Computed values

1. monoclinic Cd₂La₃As₆ [C2/m], r2SCAN-relaxed structure, b < c < a: HSE06 + Boltzmann transport with a constant mean free path (remark: the same calculation in r2SCAN missed its lab check; the mean Hall coefficient's sign depends on the scattering that is assumed; so anisotropic that a polycrystal's value can lie far from the mean; numerically unsure, as it hardly conducts in one direction) direction-averaged ordinary low-field Hall coefficient RH at 295 K (negative for electrons) -18.1 ×10⁻¹⁰ m³/C
2. tetragonal Sn₅Li₂ [P4/mbm], r2SCAN-relaxed structure: HSE06 + Boltzmann transport with a constant relaxation time (remark: the same calculation in r2SCAN missed its lab check on Hall coefficients for a constant mean free path; a component's sign depends on the scattering that is assumed) low-field ordinary Hall constant at 295 K for a field applied along the a direction (positive if hole-like) 0.274 ×10⁻¹⁰ m³/C, low-field ordinary Hall coefficient RH at 295 K for B ∥ c 0.468 ×10⁻¹⁰ m³/C, direction-averaged ordinary low-field Hall coefficient RH at 295 K (negative for electrons) 0.339 ×10⁻¹⁰ m³/C